GW (G₀W₀@PBE) run on ZnS (No. 156), +0.8% (0001) biaxial strain finished: theoretical minimum direct band gap = 3.283 eV [measured: unstrained ZnS (sphalerite, F-43m): band gap = 3.6 eV (at Γ)]
HSE06+D3(BJ) run on In2BiSbS2 (No. 8), -3% uniaxial strain parallel to [010] finished: V/N = 27.3 Å³ per atom
PET-OMat-S (machine-learned potential) run on anti-CdCl2-type Y2C finished: lowest zone-center optical phonon frequency (negative if imaginary) = 130.0 cm^-1
GFN1-xTB (tight binding) run on InGa3P2As2 (R3m), +2.25% shear strain between [0001] and [1-100] (remark: without LO-TO splitting) finished: top zone-centre optical mode = 342 cm^-1
HSE06 run on CaCu2As2 (P-3m1) finished: V/N = 19.3 Å³ per atom
PBEsol run on GeSiO4 (I41md), -1% uniaxial strain along [110] finished: lowest zone-center optical phonon frequency (negative if imaginary) = 183.2 cm^-1, lattice thermal conductivity at room temperature, averaged over x, y and z = 31.34 W m⁻¹ K⁻¹, κL perpendicular to c at room temperature = 27.75 W m⁻¹ K⁻¹, phonon thermal conductivity along the c-axis at room temperature = 38.52 W m⁻¹ K⁻¹, average κL at room temperature (isotopically pure) = 32.53 W m⁻¹ K⁻¹
r²SCAN run on WRuAl2 (No. 40) (remark: doubtful) finished: density of states within about 0.2 eV of the Fermi energy = 0.513 states/eV per atom
r²SCAN run on ScAlN2 (I41/amd) finished: lowest zone-center optical phonon frequency (negative if imaginary) = 82.96 cm^-1
WC run on Ga2AlP3 (No. 119), +1.5% biaxial strain parallel to (001), zero out-of-plane strain finished: elastic strain energy = 5.503 meV per atom, average in-plane stress (tensile positive) = 2.773 GPa
PET-OMAD-S (machine-learned potential) run on RbAlSi (No. 194) finished: bulk elastic modulus = 31 GPa
v2-sregTM run on HfPtSSe3 (P3m1), at 3 GPa finished: density of states within about 0.2 eV of the Fermi energy = 0.095 states/eV per atom
PBEsol run on In4NAs3 (No. 160), -0.8% (0001) biaxial strain (remark: without LO-TO splitting) finished: top zone-centre optical mode = 486 cm^-1